Computed values

DFT-r2SCAN gives monoclinic LiFeGe (#11) (element: Fe) a ⁵⁷Fe IS range over all sites of 0.00 mm/s and an iron-57 quadrupolar splitting (QS) of 0.72 mm/s.
DFT-r2SCAN gives the (1 0 1) facet of orthorhombic Li5InO4 (#59) a surface energy σ of 0.81 J/m².
r2SCAN+U gives monoclinic Co2InAlO6 (#14) a heat of formation of -1.89 eV/atom.
r2SCAN+U predicts that the (131) surface of Al2V3O6 (C2/m) has a surface energy σ of 1.28 J/m².
r2SCAN+rVV10 gives triclinic Bi2ZnFeTe5 (#2) a heat of formation of -0.26 eV/atom.
DFT-r2SCAN predicts that orthorhombic Ba2LuO3(O2) (#31) has a calculated density of 6.48 g/cc, a formation energy ΔE_cp relative to the most competing phases of 64 meV/atom and a cohesive energy (E_coh) of 5.50 eV/atom.
r2SCAN+rVV10 predicts that monoclinic YPtTiTe5 (#12) (remark: the magnetic order is undecided) has a net spin moment of 0.12 μB per atom.
DFT-r2SCAN gives SrAu4S3 (Pnma) a V/N of 23.2 Å^3/atom.
DFT-r2SCAN gives hexagonal Zr5Pb3O (#193) a modulus of rigidity of 48 GPa and an E-modulus of 126 GPa.
r2SCANh gives A-type yttrium(III) oxide (#164) a theoretical band gap of 5.54 eV. Measurements on Y2O3 (Ia-3) find a band gap of 5.6 eV (approximate value).
DFT-r2SCAN predicts that the (310) surface of Nb4BeSi (P4/mcc) has a work function of 4.05 eV.
r2SCAN+U predicts that MnTiF6 (R-3) has a modulus of rigidity of 21 GPa and an E-modulus of 42 GPa.
r2SCAN+rVV10 predicts that orthorhombic AgSnTe2 (#59) has a calculated density of 7.32 g/cc, a formation energy ΔE_cp relative to the most competing phases of 22 meV/atom, a cohesive energy (E_coh) of 3.10 eV/atom and a total DOS at the Fermi energy of 0.31 per eV per atom.
r2SCAN+U gives orthorhombic MgMoO3 (#62) a calculated density of 5.22 g/cc and a formation energy ΔE_cp relative to the most competing phases of 84 meV/atom.
DFT-r2SCAN gives orthorhombic Zn2Ga3MoO8 (#17) a net spin moment of 0.00 μB per atom.
DFT-PBEsol predicts that the (110) surface of CoPd3S4 (P42/m) has a surface energy σ of 0.83 J/m².
r2SCAN+rVV10 gives tetragonal CdIn2PbAs4 (#121) a V/N of 28.8 Å^3/atom.
DFT-r2SCAN gives Ru5B2 (P63/mmc) a heat of formation of -0.12 eV/atom.
r2SCAN+U gives monoclinic CoZrRuO6 (#14) a heat of formation of -2.01 eV/atom.
r2SCAN+U gives Ni3InIO8 (R-3m) a formation energy ΔE_cp relative to the most competing phases of 182 meV/atom.
DFT-r2SCAN gives monoclinic GdInO2 (#12) a V/N of 16.3 Å^3/atom.
DFT-r2SCAN predicts that rhombohedral Ba2Mg(NH2)6 (#148) has a modulus of rigidity of 7 GPa and an E-modulus of 18 GPa.
DFT-r2SCAN gives CaHfO (Cmcm) (remark: the magnetic order is undecided) a net spin moment of 0.01 μB per atom.
r2SCAN+U+rVV10 predicts that monoclinic CuO (copper(II) oxide) (#15) has a maximum local moment m_max of 0.65 Bohr magnetons, a spontaneous magnetization of 0.00 T and an energy of the lowest non-ferromagnetic order relative to the ferromagnetic state of -70.4 meV per magnetic atom. Measurements on CuO (monoclinic, C2/c) find an ordered moment of 0.6 μB (for Cu).